Calculated properties

At the r²SCAN+rVV10 level, cubic cesium hexabromotungstate(IV) (Fm-3m, cubic) shows a crystal density of 5.10 g/cm3, a ΔE vs. competing phases of -57 meV/atom and a cohesive energy of 3.41 eV per atom. According to r2SCAN meta-GGA, B20 manganese monosilicide has a crystal density of 5.83 g/cm3, a ΔE vs. competing phases of -19 meV/atom, a cohesive energy of 4.28 eV per atom and a DOS(EF) of 0.25 per eV per atom. Experimentally, it has a density of 5.9 g/cm³ (288 K). At the r2SCAN meta-GGA level, orthorhombic Y3Si2C2 (Cmmm, orthorhombic) shows a crystal density of 4.39 g/cm3, a cohesive energy of 5.90 eV per atom and a DOS(EF) of 0.504 per eV per atom. According to GGA-PBEsol, hexagonal KZnAs (P63/mmc, hexagonal) has a crystal density of 3.85 g/cm3.